DFT results

We ran r²SCAN on a Ga atom (with a share of the trapped electrons; neighbours O at 1.88, 1.92 and 1.93 Å; nearest metal Zn at 2.51 Å; 1.66 Å from the defect) at an O vacancy holding one H (charge -1; as H on metal; the missing O was bonded to 1 In, 1 Ga and 2 Zn; nearest metals Zn at 1.5 Å, Ga at 1.7 Å, Zn at 2.0 Å, In at 2.6 Å and Ga at 3.5 Å) in a-InGaZnO (In:Ga:Zn = 1:3:6) (remark: a learned potential made the glass; metals trap two of the electrons, and in HSE06 such forms are almost never as stable as charge +1) and found that its number of s electrons gained within the atom's sphere on introducing the defect is 0.09.

When an In atom (with a share of the trapped electrons; neighbours O at 2.16, 2.18, 2.30 and 2.50 Å; nearest metal Ga at 2.78 Å; 3.07 Å from the defect) at an O vacancy holding one H (charge -1; as H on metal; the missing O was bonded to 3 In; nearest metals In at 2.0 Å, In at 2.1 Å, In at 2.3 Å, In at 3.1 Å and In at 3.3 Å) in a-InGaZnO (In:Ga:Zn = 4:1:1) is calculated with r²SCAN (remark: a learned potential made the glass; metals trap two of the electrons, and in HSE06 such forms are almost never as stable as charge +1; includes a lasting rearrangement of the glass), the number of s electrons gained within the atom's sphere on introducing the defect is 0.15.

When a Zn atom (with a share of the trapped electrons; neighbours O at 1.95 and 2.00 Å; nearest metal Zn at 2.37 Å; 4.43 Å from the defect) at interstitial H (charge -1; as a hydroxyl; nearest metals Zn at 2.4 Å, Zn at 2.5 Å, Zn at 2.7 Å, Zn at 2.8 Å and Zn at 2.8 Å) in amorphous indium zinc oxide with an atomic In:Zn ratio of 1:5 is calculated with r²SCAN (remark: a learned potential made the glass; it may ionize in a larger cell; metals trap two of the electrons, and in HSE06 such forms are almost never as stable as charge +1), the number of s electrons gained within the atom's sphere on introducing the defect is 0.18.

We ran r²SCAN on a Zn atom (with a share of the trapped electrons; neighbours O at 1.97, 2.02 and 2.02 Å; nearest metal Zn at 2.32 Å; 2.17 Å from the defect) at an O vacancy holding one H (charge -1; as H on metal; the missing O was bonded to 5 Zn; nearest metals Zn at 2.0 Å, Zn at 2.0 Å, Zn at 2.2 Å, Zn at 2.4 Å and Zn at 2.5 Å) in amorphous gallium zinc oxide with an atomic Ga:Zn ratio of 1:5 (remark: a learned potential made the glass; it may ionize in a larger cell; metals trap two of the electrons, and in HSE06 such forms are almost never as stable as charge +1) and found that its number of s electrons gained within the atom's sphere on introducing the defect is 0.10.

We ran r²SCAN on a Ga atom (with a share of the trapped electrons; neighbours O at 1.89, 1.93 and 1.93 Å; nearest metal Zn at 2.51 Å; 1.71 Å from the defect) at an O vacancy (charge 0; the missing O was bonded to 1 Ga and 3 Zn; nearest metals Zn at 1.6 Å, Ga at 1.7 Å, Zn at 2.3 Å, Zn at 2.5 Å and In at 3.2 Å) in amorphous In-Ga-Zn oxide (In:Ga:Zn = 3:2:1) (remark: a learned potential made the glass) and found that its number of s electrons gained within the atom's sphere on introducing the defect is 0.11.

When an In atom (with a share of the trapped electrons; neighbours O at 2.15, 2.17 and 2.23 Å; nearest metal In at 2.86 Å; 3.82 Å from the defect) at interstitial H (charge -1; as a hydroxyl; nearest metals Ga at 2.5 Å, Ga at 2.6 Å, Ga at 2.8 Å, Ga at 3.0 Å and Ga at 3.2 Å) in amorphous indium gallium oxide with an atomic In:Ga ratio of 1:5 is calculated with r²SCAN (remark: a learned potential made the glass; metals trap two of the electrons, and in HSE06 such forms are almost never as stable as charge +1; includes a lasting rearrangement of the glass), the number of s electrons gained within the atom's sphere on introducing the defect is 0.24.

When a Ga atom (with a share of the trapped electrons; neighbours O at 1.86, 1.94 and 2.00 Å; nearest metal Ga at 2.49 Å; 2.25 Å from the defect) at an O vacancy (charge 0; the missing O was bonded to 3 Ga; nearest metals Ga at 2.2 Å, Ga at 2.3 Å, Ga at 2.3 Å, Zn at 2.8 Å and Ga at 3.1 Å) in amorphous In-Ga-Zn oxide (In:Ga:Zn = 1:4:1) is calculated with r²SCAN (remark: a learned potential made the glass; includes a lasting rearrangement of the glass), the number of s electrons gained within the atom's sphere on introducing the defect is 0.08.